First-principles data

- Rb2ScSe3 (Cmcm): r2SCAN+rVV10 mean Bader charge (Rb) 0.81 e, mean Bader charge (Sc) 1.72 e, mean Bader charge (Se) -1.11 e
- TaFe2Ru (P4mm): DFT (r2SCAN) mean Bader charge (Ta) 1.11 e, mean Bader charge (Fe) -0.07 e, mean Bader charge (Ru) -0.98 e
- CaLaPd5Sb2 (P4/mmm): DFT (r2SCAN) mean Bader charge (Ca) 1.36 e, mean Bader charge (La) 1.66 e, mean Bader charge (Pd) -0.59 e, mean Bader charge (Sb) -0.05 e
- YIrPtSi2 (P4/nmm): DFT (r2SCAN) mean Bader charge (Y) 1.82 e, mean Bader charge (Ir) -1.57 e, mean Bader charge (Pt) -2.37 e, mean Bader charge (Si) 1.06 e
- CsRbSnTe2Se (C2/m): r2SCAN+rVV10 mean Bader charge (Cs) 0.80 e, mean Bader charge (Rb) 0.81 e, mean Bader charge (Sn) 0.94 e, mean Bader charge (Te) -0.78 e, mean Bader charge (Se) -1.00 e
- Rb3YSb2Se6 (C2/m): r2SCAN+rVV10 mean Bader charge (Rb) 0.78 e, mean Bader charge (Y) 1.96 e, mean Bader charge (Sb) 1.09 e, mean Bader charge (Se) -1.08 e
- CeVI6 (P-31m): r2SCAN+U+rVV10 mean Bader charge (Ce) 1.82 e, mean Bader charge (V) 1.25 e, mean Bader charge (I) -0.51 e
- Er3Au3Sb4 (I-43d): DFT (r2SCAN) mean Bader charge (Er) 1.73 e, mean Bader charge (Au) -1.21 e, mean Bader charge (Sb) -0.40 e
- NiRhPt (I4mm): DFT (r2SCAN) mean Bader charge (Ni) 0.33 e, mean Bader charge (Rh) 0.00 e, mean Bader charge (Pt) -0.33 e
- strontium metaphosphate (SrP2O6) (P2_1/c): DFT (r2SCAN) mean Bader charge (Sr) 1.72 e, mean Bader charge (P) 3.88 e, mean Bader charge (O) -1.58 e
- Sc6RuPd (I4/mmm): DFT (r2SCAN) mean Bader charge (Sc) 0.75 e, mean Bader charge (Ru) -2.50 e, mean Bader charge (Pd) -2.03 e
- Ta2MoIr (P4/mmm): DFT (r2SCAN) mean Bader charge (Ta) 1.12 e, mean Bader charge (Mo) -0.37 e, mean Bader charge (Ir) -1.87 e
- CuFe5(PO4)6 (R3): r2SCAN+U mean Bader charge (Cu) 1.58 e, mean Bader charge (Fe) 2.05 e, mean Bader charge (P) 3.90 e, mean Bader charge (O) -1.47 e
- KAuS2 (P4/mbm): r2SCAN+rVV10 mean Bader charge (K) 0.82 e, mean Bader charge (Au) 0.35 e, mean Bader charge (S) -0.59 e
- HoRhIn (P-62m): DFT (r2SCAN) mean Bader charge (Ho) 1.56 e, mean Bader charge (Rh) -1.50 e, mean Bader charge (In) -0.06 e
- PrAlGe (I4_1md): DFT (r2SCAN) mean Bader charge (Pr) 1.35 e, mean Bader charge (Al) 0.98 e, mean Bader charge (Ge) -2.32 e
- Y5Cu2Au3Al15 (I4mm): DFT (r2SCAN) mean Bader charge (Y) 1.65 e, mean Bader charge (Cu) -2.62 e, mean Bader charge (Au) -3.29 e, mean Bader charge (Al) 0.46 e
- KTl(HF2)2 (I422): DFT (r2SCAN) mean Bader charge (K) 0.90 e, mean Bader charge (Tl) 0.89 e, mean Bader charge (H) 0.73 e, mean Bader charge (F) -0.81 e
- Gd3CdAlS7 (P6_3): DFT (r2SCAN) mean Bader charge (Gd) 1.97 e, mean Bader charge (Cd) 0.91 e, mean Bader charge (Al) 2.35 e, mean Bader charge (S) -1.31 e
- Ca2CrPt4Ge3 (P-4m2): DFT (r2SCAN) mean Bader charge (Ca) 1.45 e, mean Bader charge (Cr) 0.87 e, mean Bader charge (Pt) -1.13 e, mean Bader charge (Ge) 0.25 e
- BaCaBiAmO6 (P-1): DFT (r2SCAN) mean Bader charge (Ba) 1.57 e, mean Bader charge (Ca) 1.62 e, mean Bader charge (Bi) 1.98 e, mean Bader charge (Am) 2.37 e, mean Bader charge (O) -1.26 e
- YPdGa6 (P4/mmm): DFT (r2SCAN) mean Bader charge (Y) 1.67 e, mean Bader charge (Pd) -0.95 e, mean Bader charge (Ga) -0.12 e
- Ge5Te4S (Imm2): r2SCAN+rVV10 mean Bader charge (Ge) 0.48 e, mean Bader charge (Te) -0.39 e, mean Bader charge (S) -0.84 e
- clinopyroxene CaMgGe2O6: DFT (r2SCAN) mean Bader charge (Ca) 1.60 e, mean Bader charge (Mg) 1.78 e, mean Bader charge (Ge) 2.45 e, mean Bader charge (O) -1.38 e